Calculations on ScNb6Sn5 (R-3m) with r2SCAN meta-GGA yield a mean Bader charge (Sc) of 1.52 e, a mean Bader charge (Nb) of 0.47 e and a mean Bader charge (Sn) of -0.86 e.

Calculations on Y2FeIrSi2 (P-4m2) with r2SCAN meta-GGA yield a mean Bader charge (Y) of 1.57 e, a mean Bader charge (Fe) of -0.22 e, a mean Bader charge (Ir) of -2.08 e and a mean Bader charge (Si) of -0.41 e.

Calculations on LiCe2Ag3S6 (C2/m) with r2SCAN meta-GGA yield a mean Bader charge (Li) of 0.91 e, a mean Bader charge (Ag) of 0.49 e, a mean Bader charge (Ce) of 1.93 e and a mean Bader charge (S) of -1.04 e.

Calculations on MgWPt6 (Fm-3m) with r2SCAN meta-GGA yield a mean Bader charge (Mg) of 1.67 e, a mean Bader charge (W) of 1.33 e and a mean Bader charge (Pt) of -0.50 e.

With r2SCAN meta-GGA, we obtain for Ti4GeSb7 (Pm) a mean Bader charge (Ti) of 1.27 e, a mean Bader charge (Ge) of -0.54 e and a mean Bader charge (Sb) of -0.65 e.

With r2SCAN meta-GGA, we obtain for LaMn4As12 (Im-3) a mean Bader charge (La) of 1.55 e, a mean Bader charge (Mn) of 0.77 e and a mean Bader charge (As) of -0.39 e.

Calculations on Sr3Ga4Ge2 (C2/m) with r2SCAN meta-GGA yield a mean Bader charge (Sr) of 1.37 e, a mean Bader charge (Ga) of -0.50 e and a mean Bader charge (Ge) of -1.05 e.

With r2SCAN meta-GGA, we obtain for Hf3InP (Cmcm) a mean Bader charge (Hf) of 1.19 e, a mean Bader charge (In) of -1.44 e and a mean Bader charge (P) of -2.13 e.

With r2SCAN meta-GGA, we obtain for Ni2GaSi (P4/mmm) a mean Bader charge (Ni) of -0.43 e, a mean Bader charge (Ga) of 0.30 e and a mean Bader charge (Si) of 0.57 e.

Calculations on Ba10NiTi8NbO30 (I4/mmm) with r2SCAN+U yield a mean Bader charge (Ba) of 1.58 e, a mean Bader charge (Ni) of 1.44 e, a mean Bader charge (Ti) of 2.35 e, a mean Bader charge (Nb) of 2.77 e and a mean Bader charge (O) of -1.29 e.

Calculations on Nb2WMo6 (C2/m) with r2SCAN meta-GGA yield a mean Bader charge (Nb) of 0.64 e, a mean Bader charge (W) of -0.38 e and a mean Bader charge (Mo) of -0.15 e.

Calculations on Hf8RhCu3 (P4/mmm) with r2SCAN meta-GGA yield a mean Bader charge (Rh) of -1.65 e and a mean Bader charge (Cu) of -1.20 e.

With r2SCAN+rVV10, we obtain for Ti2Te3 (R-3) a mean Bader charge (Ti) of 1.38 e and a mean Bader charge (Te) of -0.92 e.

Calculations on SrAu7In2Si2 (C2/m) with r2SCAN meta-GGA yield a mean Bader charge (Sr) of 1.50 e, a mean Bader charge (Au) of -0.71 e, a mean Bader charge (In) of 0.74 e and a mean Bader charge (Si) of 0.99 e.

Calculations on CaLa2Cu (P4/mmm) with r2SCAN meta-GGA yield a mean Bader charge (Ca) of 0.99 e, a mean Bader charge (La) of 0.32 e and a mean Bader charge (Cu) of -1.63 e.

With r2SCAN+rVV10, we obtain for HgSb2 (Cmcm) a mean Bader charge (Hg) of -0.12 e and a mean Bader charge (Sb) of 0.06 e.

With r2SCAN+rVV10, we obtain for TlHS4 (P-1) a mean Bader charge (Tl) of 0.66 e, a mean Bader charge (H) of 0.08 e and a mean Bader charge (S) of -0.18 e.

With r2SCAN meta-GGA, we obtain for Ba3Mg2Au4 (C2/m) a mean Bader charge (Ba) of 1.25 e, a mean Bader charge (Mg) of 1.37 e and a mean Bader charge (Au) of -1.62 e.

Calculations on TaF5 (P21/c) with r2SCAN+rVV10 yield a mean Bader charge (Ta) of 3.27 e and a mean Bader charge (F) of -0.65 e.

Calculations on Cs2PaNpSe6 (Fm-3m) with r2SCAN+rVV10 yield a mean Bader charge (Cs) of 0.81 e, a mean Bader charge (Pa) of 2.15 e, a mean Bader charge (Np) of 1.89 e and a mean Bader charge (Se) of -0.94 e.

With r2SCAN meta-GGA, we obtain for FrRu2O8 (R-3m) a mean Bader charge (Fr) of 0.96 e, a mean Bader charge (Ru) of 2.34 e and a mean Bader charge (O) of -0.70 e.

With r2SCAN meta-GGA, we obtain for Li2CuSn (F-43m) a mean Bader charge (Li) of 0.85 e, a mean Bader charge (Cu) of -0.68 e and a mean Bader charge (Sn) of -1.02 e.

With r2SCAN+rVV10, we obtain for CuPS3 (C2/m) a mean Bader charge (Cu) of 0.74 e, a mean Bader charge (P) of 1.33 e and a mean Bader charge (S) of -0.69 e.

With r2SCAN meta-GGA, we obtain for Sr(OH)At (Pnma) a mean Bader charge (Sr) of 1.61 e, a mean Bader charge (O) of -1.37 e, a mean Bader charge (H) of 0.54 e and a mean Bader charge (At) of -0.78 e.

Calculations on SrTi2F10 (C2/c) with r2SCAN meta-GGA yield a mean Bader charge (Sr) of 1.79 e, a mean Bader charge (Ti) of 2.54 e and a mean Bader charge (F) of -0.69 e.

With r2SCAN+U+rVV10, we obtain for Al2TiBr8 (C2/c) a mean Bader charge (Al) of 2.36 e, a mean Bader charge (Ti) of 1.47 e and a mean Bader charge (Br) of -0.77 e.

With r2SCAN meta-GGA, we obtain for olivine Er2ZnS4 a mean Bader charge (Er) of 2.01 e, a mean Bader charge (Zn) of 0.95 e and a mean Bader charge (S) of -1.25 e.

Calculations on CsTl3In2I6 (C2/m) with r2SCAN+rVV10 yield a mean Bader charge (Cs) of 0.79 e, a mean Bader charge (Tl) of 0.59 e, a mean Bader charge (In) of 0.64 e and a mean Bader charge (I) of -0.64 e.

With r2SCAN+rVV10, we obtain for K2ZnGeTe4 (I-42m) a mean Bader charge (K) of 0.79 e, a mean Bader charge (Zn) of 0.60 e, a mean Bader charge (Ge) of 0.47 e and a mean Bader charge (Te) of -0.66 e.

Calculations on Sr2ScUO6 (P21/c) with r2SCAN+U yield a mean Bader charge (Sr) of 1.61 e, a mean Bader charge (Sc) of 2.11 e, a mean Bader charge (U) of 2.75 e and a mean Bader charge (O) of -1.35 e.

Calculations on KMnCl3 (Pnma) with r2SCAN+U yield a mean Bader charge (K) of 0.87 e, a mean Bader charge (Mn) of 1.46 e and a mean Bader charge (Cl) of -0.77 e.

With r2SCAN meta-GGA, we obtain for LaPd3B (P4mm) a mean Bader charge (La) of 1.62 e, a mean Bader charge (Pd) of -0.52 e and a mean Bader charge (B) of -0.06 e.